Calculated properties

Within r²SCAN, of the electrons alone, at long wavelengths, colquiriite lithium calcium aluminium fluoride is found to have a double refraction of 0.002 and a refractive index of 1.413. In experiments on it, the refractive index is 1.39 (trigonal, single crystal, average index).
Within r²SCAN, of the electrons alone, at long wavelengths, Ca3GeBr2 (space group Immm) is found to have a double refraction of 0.601 and a refractive index of 2.778.
VTaCaO6 (space group P1) was studied in r²SCAN, of the electrons alone, at long wavelengths, where its double refraction equals 0.261 and its refractive index equals 2.069.
Li2Ca3Ge2Te6 (space group R-3m) was studied in r²SCAN, of the electrons alone, at long wavelengths, where its double refraction equals 0.464 and its refractive index equals 3.062.
Within HSE06, of the electrons alone, at long wavelengths, Ti6Cs2O13 (space group C2/m) is found to have a double refraction of 0.139 and a refractive index of 2.121.
Within HSE06, of the electrons alone, at long wavelengths, scandium oxide fluoride (space group Imma) is found to have a double refraction of 0.315 and a refractive index of 1.685.
CdCs6Te4 (space group P63mc) was studied in r²SCAN, of the electrons alone, at long wavelengths, where its double refraction equals 0.020 and its refractive index equals 2.013.
Within HSE06, of the electrons alone, at long wavelengths, K3LiTi2O6 (space group C2/m) is found to have a double refraction of 0.190 and a refractive index of 1.947.